We ran ωB97M-V/SMD//B3LYP-D4 on the Si-Si cleavage step of a-Si etching by aqueous OH⁻ (modeled at SiH₂-SiH₂ in the ring cluster SiH₂(SiH₂)₃) (extra explicit H2O: 3, etchant: 1 mol/L, pathway: direct, no adduct) (remark: this method missed its lab check) and found that its Eel(reactant complex) − Eel(separated reactants) is -36.2 kJ mol⁻¹, its electronic energy of the first transition state relative to the separated reactants (Si-O forms and Si-Si breaks) is -8.7 kJ/mol, its ΔE_elec of the intermediate (bond ruptured, new substituent on the central atom) relative to infinitely separated reactants is -97.3 kJ mol⁻¹, its ΔE(TS2, H transfer) relative to separated reactants is -60.0 kJ mol⁻¹ and its ΔE_elec of the product complex vs. separated reactants is -172.7 kJ mol⁻¹.
We ran r2SCAN+rVV10 on the band of the antisymmetric deformation of CH3 bonded to C (2 modes per cell) at the reacting site after the step Si-H* + Si(nPr)Cl3 → Si-Si(nPr)Cl2* + HCl on H-saturated Si(100)-2×1 (two H per dimer, one on each Si) (cell area 1.2 nm²) (remark: the product may have lower forms) and found that its harmonic freq. (intensity-weighted avg.) is 1486 cm⁻¹ and its harmonic frequency ω of the deuterated analog (D for H) is 1081 cm⁻¹.
We ran DFT-r2SCAN on a Ga atom (with a share of the trapped electrons; neighbours O at 1.90, 1.95 and 2.06 Å; nearest metal Ga at 2.63 Å; 1.64 Å from the defect) at an O vacancy (charge 0; the missing O was bonded to 2 Ga; nearest metals Ga at 1.3 Å, Ga at 1.6 Å, Ga at 3.0 Å, Ga at 3.5 Å and Ga at 3.7 Å) in amorphous form of Ga₂O₃ (remark: a learned potential made the glass; includes a lasting rearrangement of the glass) and found that its ns(defect) − ns(no defect) within the same atom's sphere is 0.09.
When a Zn atom (bonded to 4 O; 3.16 Å from the defect) at an O vacancy (charge 0; the missing O was bonded to 1 Ga and 2 Zn; nearest metals Ga at 1.4 Å, Zn at 1.6 Å, Zn at 2.4 Å, Zn at 3.2 Å and In at 3.5 Å) in InGaZnO₄ (amorphous, low density, 5.24 g/cm³) is calculated with HSE06 on r2SCAN geometries (remark: such values missed their lab check; a learned potential made the glass), the ⁶⁷Zn quadrupolar coupling constant C_Q is 38.5 MHz.
When gaseous TaH4 (name: tantalum tetrahydride) is calculated with ωB97X-D3(BJ), the E_ZPE is 0.638 eV, the lowest vibrational frequency in the harmonic approximation is 496 cm⁻¹ and the highest harmonic frequency is 1930 cm⁻¹.
When a boron-on-beryllium substitution in wurtzite beryllium monoxide (space group P6₃mc, #186) (lowest-energy configuration for each charge state) is calculated with DFT-r2SCAN (remark: not checked against measurements), the lowest eigenvalue of the elastic dipole tensor in charge state +1, with the Fermi level at the VBM (positive for lattice expansion) is -5.3 eV, the intermediate principal value of the elastic dipole tensor (positive = expansive) for charge state +1, Fermi level at the VBM is -5.3 eV and the maximum principal elastic dipole, charge +1, EF − E_VBM = 0 (positive for expansion) is 1.2 eV.
We ran harmonic transition-state theory on r2SCAN+rVV10//rev-vdW-DF2 on the reaction Al(hfac)(CH3)2* → Al(hfac)(CH3)* + CH3* on Rh(111) (hfac: hexafluoroacetylacetonate) (remark: the same calculation in rev-vdW-DF2 missed its lab check on barriers; the barrier may be far too high, as the path may not begin at the reactant's lowest pose; the path may not begin at the reactant's pose; the slab's lower magnetic state isn't used) and found that its log10 of the reverse rate constant in s⁻¹ at 300 °C, per site at unit coverages is 4.8 and its log10 of the reactive sticking probability at 300 °C is 0.0.
When the O site occupied by H in a stack of amorphous SiO₂ between two Ru(0001) contacts with an extra 1.1 O per nm² (distance to the outermost electrode plane 1.3 Å, interface 1, neighbours: 1 Ru, 1 Si, sheet density 10.5×10¹³ cm⁻²) is calculated with DFT-HSE06 (remark: one site in one model; the defect moves or rebonds away from this site; run without spin; not checked against measurements), the defect formation energy at the electrode Fermi level, referenced to H₂ and O₂ molecules is 2.73 eV.
We ran RPBE on the hcp Ru (202̄1)[12̄10] symmetrical tilt grain boundary containing C (solute concentration per unit boundary area: 1.39 nm⁻²) (remark: the same calculation in r2SCAN missed its lab check) and found that its minimum segregation energy over all sites, relative to the most stable bulk Ru site (negative if bound) is -1.15 eV.
When the oxygen–vacancy complex (O_N–V_N) in aluminium nitride (charge +1, spin 1/2, about Cs symmetry, nucleus: Al with 3 N at 1.85 to 1.86 Å and 1 O at 1.90 Å, 3.19 Å from the atom with the most spin) is calculated with PBEsol on HSE06 geometries, the ²⁷Al quadrupolar coupling constant is 13.6 MHz and the ∫(ρ↑ − ρ↓) dV over the atom's Voronoi cell is 0.007 electrons.
We ran ωB97M-V//ωB97X-D3(BJ) on IrO₃⁺ formation from gas-phase IrO₄ (e⁻ + IrO₄ → IrO₃⁺ + O + 2e⁻) (remark: not checked against measurements) and found that its Eth (thermochemical, 0 K) is 12.64 eV.
We ran rev-vdW-DF2//r2SCAN+rVV10 on Hf(OMe)4 adsorbed on dried amorphous SiO2, with strained, exposed Si and 1.4 free OH per nm² (coverage 0.69 per nm², reacted: split into HfC3H9O3 (on O and Si) and CH3O (on Si), 1 Hf-O bond opened) (remark: the same calculation in r2SCAN+rVV10 missed its lab check; one small patch, and a learned potential made the glass; counts from the monomer, though the vapour can be largely dimers; the surface is metastable, as it has a lower form; other products may be lower) and found that its energy of reactive adsorption from the gas phase, negative for exothermic adsorption is -4.97 eV.
When CH₃C(C)N_ads on molybdenum (321) is calculated with optB88-vdW//rev-vdW-DF2 (remark: the same calculation in rev-vdW-DF2 missed its lab check), the energy of formation from CH₄(g), NH₃(g) and H₂(g) is 1.53 eV.
We ran HSE06 on r2SCAN geometries on an O atom (bonded to 1 Ga and 2 Zn at 1.83 to 1.95 Å) in amorphous In-Ga-Zn-O (In:Ga:Zn = 1:1:2) (no defects, quench #4) (remark: such values missed their lab check; a learned potential made the glass) and found that its ¹⁷O quadrupole coupling C_Q (eQV_zz/h) is 5.19 MHz.
We ran LAK on As₇Ni₁₂Y₂ (space group P6̄, #174) (crystal structure from r2SCAN) and found that its resistivity–mean free path product for transport along a, constant-λ approximation is 50.5 ×10⁻¹⁶ Ω m², its ρ₀λ product along c (constant mean free path approximation) is 14.3 ×10⁻¹⁶ Ω m² and its ratio λ/⟨σ⟩ of mean free path to direction-averaged conductivity (constant λ) is 27.4 ×10⁻¹⁶ Ω m².
When Ge–O bond cleavage in Ge(OH)₂F-OSiH₃ (a cluster model of SiGe oxide) by aqueous OH⁻ (plus 3 explicit H2O, etchant conc. 1 M, proceeding associatively) is calculated with B3LYP-D4/C-PCM (remark: this method missed its lab check), the rise in G at 25 °C evaluated between the same two points as the ωB97M-V barrier is 44.3 kJ mol⁻¹.
When wurtzite ZnO co-doped with Na (4.17% of cation sites) and B (4.17% of cation sites) (zero pressure, one Zn₄₄Na₂B₂O₄₈ SQS) is calculated with DFT (LDA) (remark: not checked against measurements), the ε⊥^S (static, E ⊥ c) is 9.47 and the κ33 (static, fixed strain) is 9.95.
When the etch step *Sr + *OH + HBr(g) → *Sr-Br + H2O(g) (HBr turning OH into H2O, with its Br going to Sr) on hydroxylated tetragonal SrTiO3(001), SrO-ended, with 3.3 OH that bridge two Sr and 3.3 lattice OH per nm² (1.21 nm² surface cell) is calculated with ωB97M-V//r2SCAN+rVV10 (remark: not checked against measurements; no saddle was found; the surface is metastable, as it has a lower form), the Ea,overall (largest rise from any state to a later one, incl. desorption) is 0.61 eV.
When a Zn atom (bonded to 4 O; 3.43 Å from the defect) at interstitial H (charge -1; as H on metal; nearest metals In at 1.9 Å, Ga at 2.0 Å, Ga at 2.1 Å, Ga at 2.8 Å and Zn at 3.4 Å) in amorphous In-Ga-Zn-O (In:Ga:Zn = 4:2:3) is calculated with DFT-r2SCAN (remark: such values missed their lab check; a learned potential made the glass; usually not the lowest form at this charge), the ⁶⁷Zn quadrupolar coupling constant C_Q is -19.9 MHz and the quadrupolar asymmetry parameter ηQ is 0.33.
When Mg on Zn's site in wurtzite ZnO (space group P63mc) (charge 0, C3v symmetry, local vibrational mode: the highest of 2, 2-fold degenerate, in a phonon gap) is calculated with RPBE at r2SCAN's lattice (remark: its lab check passed, but had no case like this), the harmonic frequency ω is 310 cm⁻¹.
When the reaction PF* → F* + P* on Si-terminated CoSi2(111) is calculated with rev-vdW-DF2 (remark: this method missed its lab check), the activation barrier relative to the adsorbed reactant is 0.34 eV.
We ran LDA on r2SCAN+rVV10 geometries on a free-standing (001) slab of tetragonal (P42/nmc) ZrO₂ with 6 cation layers (2 adsorbed HF per face per 26 Å² surface unit cell, indices based on a 3.6 × 3.6 × 5.2 Å unit cell) (remark: not checked against measurements; it may have no barrier to the lower form; sensitive to the arrangement of H; only metastable) and found that its magnitude of the vacuum-level step across the film is 0.01 eV.
When the gas-phase dissociative ionization e⁻ + ClO3F → ClO2F⁺ (as loosely held pieces) + O + 2 e⁻ is calculated with ωB97M-V//ωB97X-D3(BJ) (remark: not checked against measurements), the Eth (thermochemical, 0 K) is 14.66 eV.
We ran ωB97M-V//ωB97X-D3(BJ) on gaseous TaCl5(NHMe2) (name: pentachloro(dimethylamine)tantalum) and found that its negative of the cation's reorganisation energy from the neutral geometry (cation fragments into a loose complex) is -1.49 eV and its energy change on structural relaxation of the anion after vertical electron attachment is -0.31 eV.